r2SCAN ΔSCF on r2SCAN+rVV10 geometries gives a surface Hf atom (bonded to 6 O, and to O of the adsorbate; 1.6 Å below the adsorbate-free surface's top heavy atom; one of 2 alike) beside the adsorbed product of the step O-Ti(OiPr)3* + H2O → O-Ti(OH)(OiPr)2* + iPrOH (earlier: Ti(OiPr)4 binds at O-H and loses OiPr as iPrOH) on hydroxylated (-111) surface of monoclinic HfO2 with 2.3 terminal and 2.3 bridging OH groups per nm² (adsorbate coverage of 0.76 per nm²) (remark: its lab check passed, but had no case like this; the product may have lower forms; less sure for a transition metal in a compound) a Hf 4f7/2 CLS relative to the substrate component of 0.14 eV, a ΔBE_initial(Hf 4f7/2) vs. substrate peak of -0.01 eV and a screening component of the substrate-referenced hafnium 4f7/2 binding-energy shift of 0.15 eV.